Calculated properties

formula & space group & case & functional & remark & result \\
\hline
Hf(NMe2)4 adsorbed on bare InP(110) & - & coverage 0.68 per nm², intact & r2SCAN+rVV10 & - & deformation energy of the surface 0.38 eV; deformation energy of the adsorbate 1.26 eV; interaction energy of the deformed adsorbate and surface -3.75 eV; nonlocal dispersion term of the adsorption energy -0.82 eV \\
amorphous Si3N4 surface with 4.3 NH2 nm⁻² and 4.3 NH nm⁻² & - & reaction [C11H19O2]* + Mo(CO)6 → [C11H19O2]Mo(CO)5* + CO at a full inhibitor layer of 2,2,6,6-tetramethyl-3,5-heptanedione (enol) (bound by Hthd + NH2* → C11H19O2* + NH3; 1.7 per nm²), cell footprint 1.16 nm² & HSE06-D3(BJ)//r2SCAN+rVV10 & not checked against measurements; its edge-sharing tetrahedra may be unusually reactive; one patch of a glass that a learned potential made; the slab has a lower form & transition-state energy (relative to the separated reactants) 1.61 eV; activation barrier (from the adsorbed state) 2.06 eV; reaction energy (from the separated reactants to the adsorbed products) 1.19 eV; reaction energy (from the separated reactants to the separated products) 1.21 eV \\
the gas-phase dissociative ionization e⁻ + SnCl2(OH) → SnCl(OH)⁺ + Cl + 2 e⁻ & - & - & ωB97M-V//ωB97X-D3(BJ) & not checked against measurements & thermochemical threshold energy at 0 K 11.54 eV \\
gas-phase reaction Zn(NEt2)2 + H2O → Zn(NEt2)(OH) + HNEt2 & - & - & ωB97M-V//PBE0-D3(BJ) & not checked against measurements; the saddle lies below the separated products; the reactants first form a complex; the barrier from the reactants' complex may be much higher & activation enthalpy at 298 K (one step, from separated reactants) -21.2 kJ/mol; Gibbs energy of activation at 298 K and 1 bar (one step, from separated reactants) 24 kJ/mol; Gibbs energy of activation at 500 K and 1 bar (one step, from separated reactants) 54 kJ/mol; Gibbs energy of activation at 700 K and 1 bar (one step, from separated reactants) 83 kJ/mol \\
SiOC(CH3)(CHC(CH3)(O))(ads) on IrSi(011) with Si surface termination (axis convention b < a < c) & - & - & r2SCAN+rVV10//rev-vdW-DF2 & the same calculation in rev-vdW-DF2 missed its lab check & formation energy (against CH4(g), H2O(g), SiH4(g) and H2(g)) 2.96 eV \\
CF3⁺ + Sb(CF3) + 2e⁻ fragmentation channel of gas-phase Sb(CF3)2 under electron impact & - & - & PBE0-D3(BJ)//ωB97X-D3(BJ) & not checked against measurements & thermochemical threshold energy at 0 K 11.16 eV \\
aqueous C10H15N2O8⁻ & - & singlet, protonated at amine N ×2 and carboxyl O; ligand, in any protonation state: ethylenediaminetetraacetate & ωB97M-V/SMD//B3LYP-D4 with no outer waters & - & intrinsic atomic orbital charge on the most negative donor atom -0.76 e; intrinsic atomic orbital charge on the most positive H 0.440 e \\
decomposition of surface-bound cyclo[CH(SiH3)CHCHCHCH] to surface cyclopentadienyl and surface SiH3 on TaSi2(10-12) terminated by Si & - & - & rev-vdW-DF2 & not checked against measurements; an adsorbed state has a lower form, perhaps behind a barrier & reaction energy (each species adsorbed separately) -0.55 eV \\
H-covered Si(001)-2×1 & - & reaction AsH3(g) + H* → AsH2* + H2(g) (exchange with a surface group; the two bonds swap partners) at a surface Ge atom next to Ge, cell cross-section 2.36 nm² parallel to the surface & transition-state theory on r2SCAN+rVV10 & not checked against measurements & log10 of the rate of crossing the barrier in s⁻¹ (from the gas at 1 Torr, per free site, 400 °C) -9.8; log10 of the rate of crossing the barrier in s⁻¹ (from the gas at 1 Torr, per free site, 600 °C) -6.7; log10 of the rate of crossing the barrier in s⁻¹ (from the gas at 1 Torr, per free site, 800 °C) -4.8; log10 of the rate of crossing the barrier in s⁻¹ (from the gas at 1 Torr, per free site, 1000 °C) -3.4 \\
GaAs & #216 & Mn_Ga at the As core of the 30° Shockley partial dislocation, Burgers vector 1/6⟨112⟩, line along ⟨110⟩, glide plane (111), core structure: glide set, with its core atoms paired along the line, one defect per 16.0 Å of line & r2SCAN & this method missed its lab check in Si; includes the potential of a charged line, which depends on the cell & binding energy to the dislocation (positive if they attract, charge -1) 0.52 eV \\
reaction TaHCl4(g) + e⁻ → TaCl4⁻(g) + H(g) & - & - & B2GP-PLYP-D3(BJ)//ωB97X-D3(BJ) & not checked against measurements; a ground state's spin is unsure & thermochemical threshold energy at 0 K 0.70 eV \\
α-cristobalite SiO2(101) with 4.9 single silanols per nm² & - & Si atom (in C4H12NO3Si; bonded to N and 2 C, and to O of the surface) of the adsorbed product of the step O-SiMe2(NMe2)* + O3 → O-SiMe(NMe2)(CH2-OOOH)* (earlier: SiMe2(NMe2)2 binds at O-H and loses NMe2 as HNMe2), coverage 0.61 per nm² & PBEsol ΔSCF on r2SCAN+rVV10 geometries & its lab check passed, but had no case like this; the product may have lower forms & core-level Si 2p3/2 binding energy (from the vacuum level of the adsorbate-free surface, calibrated to one measured line) 107.11 eV; core-level Si 2p3/2 binding-energy shift (relative to the substrate's own line) -1.29 eV \\